{"formula": "atomic fluorine adsorbed on ruthenium (0001) with CN preadsorbed at 3.9 per nm²", "case": "periodic surface cell of 1.02 square nanometres", "xc": "rev-vdW-DF2", "smallest bond length between F of the adsorbate and Ru of the surface [Å]": 1.93}